Calculations on 4H-zinc sulfide with HSE06@PBE yield a computed min. direct gap of 3.437 eV. As measured, ZnS (P63mc) has a band gap of 3.85 eV (4H). Calculations on SnPb3Se2Te2 (Pm, monoclinic) with rVV10 yield a computed min. direct gap of 0.317 eV. Calculations on In2PAs (R3m, rhombohedral) with r2SCAN+D4 yield a computed min. direct gap of 0.529 eV. With PBE, we obtain for cadmium selenide (P63mc, hexagonal) (with the lattice vectors of CdS) a computed min. direct gap of 0.853 eV. Experiment gives unstrained CdSe (wurtzite, P63mc) a band gap of 1.75 eV (298 K). With PBE, we obtain for YInGa2O6 (P-3m1, trigonal) a computed min. direct gap of 2.290 eV. With GW (G0W0@PBE), we obtain for Mg2SSe (P3m1, trigonal) (at 4 gigapascals) a computed min. direct gap of 4.515 eV. With HSE03, we obtain for ScGa2AlO6 (R3, rhombohedral) a computed min. direct gap of 5.282 eV. Calculations on tetragonal barium titanate (P4mm, tetragonal) (at 4 gigapascals) with GW (G0W0@PBE) yield a computed min. direct gap of 3.566 eV. In the lab, BaTiO3 (P4mm) at ambient pressure shows a smallest direct gap of 3.05 eV (298 K, optical absorption). With r²SCAN, we obtain for In3P2As (I-4m2, tetragonal) (+1.6% equibiaxial strain in (100), other strain components zero) a computed min. direct gap of 0.434 eV. With GW (G0W0@PBE), we obtain for Ge3Si (P-4m2) (-2% biaxial strain in the (100) plane) (remark: doubtful: the step to a band edge, which was taken from another method's bands, may not hold here) a computed min. direct gap of 0.607 eV. With r2SCAN+SOC, we obtain for a sheet of gallium selenide a computed min. direct gap of 2.491 eV. Calculations on 4H-silicon carbide (P63mc, hexagonal) (at 3 gigapascals) with GW (G0W0@PBE) yield a computed min. direct gap of 4.347 eV. When SiC (3C, F-43m) at ambient pressure is measured, the smallest direct gap is 6.0 eV (298 K). With PBE0@PBE, we obtain for Pb2LaNbO6 (Pmm2, orthorhombic) (-3% uniaxial deformation along [001]) a computed min. direct gap of 3.846 eV. Calculations on Hf2ZrSiO8 (I-4m2, tetragonal) with GW (G0W0@PBE) yield a computed min. direct gap of 5.959 eV. Calculations on marcasite-type osmium diantimonide with HSEsol yield a computed min. direct gap of 1.419 eV. With HSE06@PBE, we obtain for HfSnO4 (I41/a, tetragonal) a computed min. direct gap of 4.847 eV. With r²SCAN, we obtain for Cu2ClI (R-3m) a computed min. direct gap of 0.425 eV. With PBE0@PBE, we obtain for AsTaF8 (Cmmm) (at 1.5 GPa) a computed min. direct gap of 5.160 eV. Calculations on gallium dichloride (Pnna, orthorhombic) (+3% equibiaxial strain in (001), other strain components zero) with r²SCAN yield a computed min. direct gap of 4.165 eV. Calculations on Sr2PbTiO6 (I4/m, tetragonal) with rSCAN yield a computed min. direct gap of 2.143 eV. With PBEsol, we obtain for cubic LaAlO3 (Pm-3m) (+3% uniaxial strain along [111]) a computed min. direct gap of 3.388 eV. When unstrained LaAlO3 (perovskite, R-3c) is measured, the band gap is 5.6 eV. Calculations on In3GaSe4 (P3m1) (-2% uniaxial strain along [11-20]) with PBE+D3(BJ) yield a computed min. direct gap of 0.491 eV. Calculations on Al3Nb3N8 (P-6, hexagonal) (at 15 gigapascals) with PBE yield a computed min. direct gap of 1.425 eV. With optB86b-vdW, we obtain for CdPbO2 (P4mm) (remark: doubtful: the gap is so narrow that the bands may be crossed or inverted) a computed min. direct gap of 0.245 eV. Calculations on In3Al3Sb3PAs2 (Cm, monoclinic) (at 2 gigapascals) with PBE0 yield a computed min. direct gap of 1.482 eV. Calculations on GeSi5N8 (Pm, monoclinic) (+2% uniaxial deformation along [010]) with HSE06@PBE yield a computed min. direct gap of 5.566 eV. Calculations on a sheet of ZrPI (+3% biaxial strain in its plane) with HSE06@PBE yield a computed min. direct gap of 2.814 eV. With HSE06, we obtain for TiWO5 (I4mm, tetragonal) a computed min. direct gap of 2.036 eV. With RPBE, we obtain for In3GaO6 (R3, rhombohedral) (-0.75% equibiaxial strain in (0001)) a computed min. direct gap of 1.700 eV. Calculations on HfS2 (I-42d) with GW (G0W0@PBEsol) yield a computed min. direct gap of 3.501 eV. Calculations on gallium phosphide (R-3m, rhombohedral) with PW91 yield a computed min. direct gap of 1.097 eV. In experiments on GaP (zincblende, F-43m), the smallest direct gap is 2.89 eV (0 K). With HSE06, we obtain for Sr2ZrTiO6 (I4/m, tetragonal) a computed min. direct gap of 4.299 eV.